Simulation summary

With rev-vdW-DF2//r²SCAN+rVV10, we obtain for the reaction 1/2 F2(g) → F(surface) on TiN(100) slab, initially bare, with F surface coverage of 16.8 atoms per square nanometre (in-plane supercell area: 0.71 nm2) (remark: not checked against measurements; a rebuilt layer, which a real surface needn't reach; the slab may be too thin) a mean reaction energy (from zero up to this coverage) of -3.68 eV and a mean reaction energy (from 11.2 per nm² up to this coverage) of -3.05 eV.